First-principles data

DFT (LDA) gives a CuTiZr(100) slab in P4/nmm, tetragonal (7.6 Å thick film) a density of electronic states g(E) within roughly 0.2 eV on either side of the Fermi level of 1.214 states/eV per atom.
r²SCAN+SOC gives a Hg_Ga center (9-fold site) in Ga4Pt6Sr in P-6m2, hexagonal (1 in every 12 substituted) a density of electronic states g(E) within roughly 0.4 eV on either side of the Fermi level of 0.337 states/eV per atom.